Calculated properties

When detachment of CO from surface-bound Ru(CO), with both CO and Ru staying adsorbed, on Ru(0001) is calculated with rev-vdW-DF2, the Ru-C distance in the transition state (breaking bond) is 2.84 Å, the magnitude of the transition state's imaginary frequency (rigid slab) is 74 cm-1, the net Bader charge on the adsorbate in the transition state is -0.32 e and the zero-point correction to the forward barrier is -0.01 eV.